Calculated properties

compound	symmetry	system	functional	remark	result	experiment
Mg3Sc4Rh	P4/mmm	(110) surface, 6.9 Å film	GGA-PBEsol	-	electronic DOS in a window of about ±0.2 eV centered on the Fermi energy 1.233 states/eV per atom	-
rhombohedral CaIrGaAl	R3m	neutral gallium vacancy, relative to the pure elements, supercell of 52 atoms	r2SCAN+SOC	-	defect formation enthalpy ΔHf 1.90 eV	-
tetragonal Sc2Ni4GaGe3	P-4m2	substitutional indium impurity at the germanium site (4-fold site), 1 in every 12 substituted	r2SCAN-L	-	electronic DOS in a window of about ±0.4 eV centered on the Fermi energy 0.647 states/eV per atom	-
monoclinic KEuSiS4	P2_1/m	substitutional antimony impurity at the silicon site, 1 in every 4 substituted	GGA-PBEsol	-	substitution energy E_sub 1.92 eV	-
monoclinic Rb2Se5	C2/m	(010) slab, d_slab = 17.0 Å	r²SCAN	-	surface energy 0.26 J/m2	-
tetragonal YNiCuSi2	I-4m2	(100) slab, d_slab = 9.8 Å	GGA-PBEsol	-	surface energy 1.97 J/m2	-
orthorhombic RbSr2TaO5	Immm	(100) slab, d_slab = 8.0 Å	HSE12s	-	calculated minimum direct band gap 3.737 eV	-
InAl3As2Sb2	P3m1	-	r²SCAN	-	a-axis lattice constant 4.243 angstrom; lattice parameter c 14.06 angstrom	-
orthorhombic V2TaMoS8	Imm2	-	rev-vdW-DF2	doubtful: the average over energy may be far from the value at the Fermi level itself, and can even change the other way	electronic DOS in a window of about ±0.4 eV centered on the Fermi energy 0.499 states/eV per atom	-
orthorhombic Ti3Nb	Amm2	-	SevenNet-l3i5 (machine-learned potential)	doubtful: it relaxed to a cell whose proportions differ from the given one's by over 8%	E_f 0.02 eV/atom	-
tetragonal TiW7	P4/mmm	neutral tungsten vacancy (site 4 of 4), 32-site supercell	HSE	-	electronic DOS in a window of about ±0.4 eV centered on the Fermi energy 0.445 states/eV per atom	-
AuCu3Sn4	P-3m1	neutral Cu vacancy (site 3 of 4), 48-atom cell	r²SCAN	-	mean outward NN displacement Δr around the defect -0.073 angstrom; maximum host-atom displacement Δr_max 0.108 angstrom	-
MnWN2	P63/mmc	Mo substituting for W, 1 in 8	r²SCAN	doubtful	substitution energy E_sub -0.06 eV	-
trigonal RbMnVCl6	P312	(11-20) slab, d_slab = 6.3 Å	GGA-PBEsol	-	surface energy 0.16 J/m2	-
monoclinic LuScTa2O8	P2	-	B1WC	-	calculated band-gap energy 5.60 eV	-
orthorhombic discandium trisulfide	Fddd	substitutional vanadium impurity at the scandium site (site 1 of 2), 1 in every 16 substituted	r2SCAN+D3(BJ)	-	calculated maximum gap around the Fermi energy 0.619 eV; calculated energy separation between the highest filled and lowest empty states 0.619 eV	undoped Sc2S3 (Fddd): band gap = 2.8 eV